DFT results

At the r²SCAN level, PdIr5Sc6 in Cmmm shows a ⟨q_Bader⟩(Sc) of 1.63 e, a ⟨q_Bader⟩(Ir) of -1.72 e and a ⟨q_Bader⟩(Pd) of -1.17 e.
According to r2SCAN shifted to the HSE06 gap+SOC, PbBa3Br4F4 in P4mm has a n⊥c (λ = 589 nm) of 1.96 and an index of refraction along c at a wavelength of 589 nm of 1.92.
At the r²SCAN level, MnCoB3 in Cmcm shows a ρ × λ (worst axis) of 25.9 ×10⁻¹⁶ Ω m².
According to r2SCAN+rVV10, Au2UKSb2 in P-3m1 has a PDOS(EF) of uranium 6d orbitals per eV per atom of U of 0.32, a PDOS(EF) of uranium 5f orbitals per eV per atom of U of 0.38, a PDOS(EF) of gold 5d orbitals per eV per atom of Au of 0.038, a PDOS(EF) of antimony 5s orbitals per eV per atom of Sb of 0.006 and a PDOS(EF) of antimony 5p orbitals per eV per atom of Sb of 0.14.